1. ZrCaN2 [R-3m, rhombohedral], P2/m order with 50% unlike pairs: PET-OMAD-S (machine-learned potential) cell volume per atom 13.0 Å³ per atom